DFT results

At the LDA level, Al4PSb2As [Cm] shows an effective mass of electrons of 0.36 m_0.
At the PBE level, rhombohedral YInScAlO₆ [No. 146] shows an effective mass of electrons of 0.46 m_0.
According to LDA, monoclinic MgGeO₃ [No. 12] has an effective mass of electrons of 0.28 m_0.
At the PBEsol level, monoclinic HfWN₂O₂ [No. 12] (remark: doubtful: the differences between the cells may be largely numerical noise or rounding) shows an effective mass of electrons of 0.66 m_0.
At the PBE+D3(BJ) level, a sheet of tetragonal zinc tin oxide (ZnSn₃O₄) [No. 107] (3-layer) shows an effective mass of electrons of 0.52 m_0.
According to PBE+D3(BJ), a sheet of rhombohedral WS₂ (layer count 1) has an effective mass of electrons of 0.32 m_0.
According to PBE, Na2LiAg2F5 [Imm2] has an effective mass of electrons of 0.52 m_0.
At the r2SCAN level, triclinic Zn₄Sn₂SiGeN₈ [No. 1] shows an effective mass of electrons of 0.18 m_0.
At the r2SCAN level, monoclinic hafnium titanium vanadium oxide (Hf₂TiVO₈) [No. 8] (remark: doubtful) shows an effective mass of electrons of 3.75 m_0.
At the r2SCAN+D3(BJ) level, a sheet of monoclinic HfPtS₂Se₂ [No. 6] (layer count 1) shows an effective mass of electrons of 0.40 m_0.
According to PBEsol, a sheet of Ge2SSe [Pmc21] (2 layers) has an effective mass of electrons of 0.32 m_0.
According to LDA, rhombohedral Al₂PAs [No. 160] has an effective mass of electrons of 0.32 m_0.